DFT results

At the ωB97M-V/SMD//B3LYP-D4 level, the aqueous cleavage of the Si-O bond of Si-OH at a corner of the cube Si8O12, whose other corners bear H (a cluster model of SiO2) by water (model with 3 extra explicit waters, reacting associatively in pure water) (remark: this method missed its lab check; in ωB97M-V/SMD it lies below a neighboring minimum, so is no barrier from that side) shows a G(TS2, 2 H transfers) − G(separated reactants) at 25 °C of 91.0 kJ/mol and a ΔG‡ of TS3 (step with 2 H transfers) with respect to the separated reactants at 25 °C of 89.0 kJ/mol.
At the ωB97M-V/C-PCM//B3LYP-D4 level, H$_3$PO$_4$-mediated Si–O bond hydrolysis in SiF$_3$–OSiF$_3$ (SiO$_2$ cluster model) in water (plus 3 explicit H2O, etchant conc. 1 M, proceeding associatively) (remark: this method missed its lab check; in ωB97M-V/SMD it lies below a neighboring minimum, so is no barrier from that side) shows a G(TS2, 2 H transfers) − G(separated reactants) at 25 °C of 5.4 kJ/mol.
At the ωB97M-V/C-PCM//B3LYP-D4 level, the aqueous cleavage of the Si-O bond of SiF3-OSi(OH)3 (a cluster model of SiO2) by H3PO4 (no further explicit waters, etchant at 1 mol/L, associative path) (remark: this method missed its lab check; in ωB97M-V/SMD it lies below a neighboring minimum, so is no barrier from that side) shows a free energy of the hydrogen-transfer transition state TS2 with respect to the isolated reactants at 25 °C of 44.1 kJ/mol.
At the LC-ωPBE-D3(BJ)/SMD//B3LYP-D4 level, acid hydrolysis of the Si–N bond in the silicon nitride cluster model Si(OH)$_3$-NHSiH$_3$ by H$_3$O⁺ in aqueous solution (plus 4 explicit H2O, etchant conc. 1 M, proceeding associatively) (remark: this method missed its lab check; in ωB97M-V/SMD it lies below a neighboring minimum, so is no barrier from that side) shows a free energy of the hydrogen-transfer transition state TS2 with respect to the isolated reactants at 25 °C of 20.0 kJ/mol.